Simulation summary

MnZnSe2 [P-3m1], (10-10) surface, 9.8 Å film by DFT-PBEsol => mean distance to the nearest neighbour 2.604 Å, distance between the film's outermost nuclei 8.724 Å, shortest distance between two atoms 2.580 Å
MgZn2-type Re2Y (10-10), thickness t = 9.4 Å by DFT-PBE => mean distance to the nearest neighbour 2.728 Å, distance between the film's outermost nuclei 8.002 Å, shortest distance between two atoms 2.484 Å
Cu2CdSnO4 [C2/m], (010) surface, 4.9 Å film by DFT-PBEsol => mean distance to the nearest neighbour 1.883 Å, distance between the film's outermost nuclei 3.249 Å, shortest distance between two atoms 1.774 Å
Ni2Cu3 intermetallic [Immm, No. 71], (001) surface plane, thickness t = 18.6 Å by DFT-PBEsol => mean distance to the nearest neighbour 2.462 Å, distance between the film's outermost nuclei 17.30 Å, shortest distance between two atoms 2.433 Å